DFT results

[r2SCAN+rVV10] (112)-oriented MnSn4 surface in I4/mmm: E_vac − EF = 4.20 eV
[r2SCAN meta-GGA] Zr3O in P6322, (11-22) surface: E_vac − EF = 3.24 eV
[r2SCAN+rVV10] HoNiIn5 in P4/mmm, (112) surface, no spin: E_vac − EF = 4.20 eV
[r2SCAN+D4] Hf3Se2 in I4/mmm, (001) surface: E_vac − EF = 3.93 eV
[r2SCAN meta-GGA] NbWB3 in Cmcm, (111) surface: E_vac − EF = 4.43 eV
[r2SCAN meta-GGA] (21-30)-oriented Tb2RhAl3 surface in P6_3/mmc: E_vac − EF = 3.39 eV
[r2SCAN meta-GGA] (101)-oriented HfCuSi surface in Pnma: E_vac − EF = 4.58 eV
[r2SCAN meta-GGA] (110)-oriented tungsten digermanide surface in I4/mmm: E_vac − EF = 4.31 eV